Computed values

crystal  space group  theory  remark  result
Si2As6O7  R-3, #148  r²SCAN with independent particles and HSE06's gap, where absorption reaches 1 per μm  by direct transitions alone, 0.18 eV above the indirect gap  threshold energy hν for an absorption coefficient of 1 per micron 3.44 eV
delta-cadmium iodate  -  r²SCAN+D4  -  enthalpy of formation -0.64 eV atom⁻¹